| formula | symmetry | system | theory | conduction band minimum below the vacuum level [eV] |
|---|---|---|---|---|
| La2MgO4 | I4/mmm | (1 0 1)-oriented surface, outermost layer O, subsurface La, from the bulk band edges | HSE06 hybrid DFT | 1.45 |